Calculated properties

At the harmonic transition-state theory on optB88-vdW//rev-vdW-DF2 level, the reaction cyclo[C(C(CH)(CH2))CCHC(CH3)CHCH]* → cyclo[C(C(CH)(CH2))CCHC(CH2)CHCH]* + H* on Ru(10-15) (remark: the same calculation in rev-vdW-DF2 missed its lab check on barriers) shows a log10 of the forward rate constant in s⁻¹ (200 °C) of 6.4, a log10 of the forward rate constant in s⁻¹ (300 °C) of 7.5, a log10 of the forward rate constant in s⁻¹ (400 °C) of 8.3 and a log10 of the backward rate constant in s⁻¹ (300 °C, per site at unit coverages) of 3.6.

According to harmonic transition-state theory on r²SCAN+rVV10//rev-vdW-DF2, the surface reaction CH₃C(CH)N(ads) + O(ads) → CH₂C(CH)N(ads) + OH(ads) on Mo(111) (remark: the same calculation in rev-vdW-DF2 missed its lab check on barriers) has a log10 of the forward rate constant in s⁻¹ (200 °C, per site at unit coverages) of 1.5, a log10 of the forward rate constant in s⁻¹ (300 °C, per site at unit coverages) of 3.4, a log10 of the forward rate constant in s⁻¹ (400 °C, per site at unit coverages) of 4.7 and a log10 of the backward rate constant in s⁻¹ (300 °C, per site at unit coverages) of 8.3.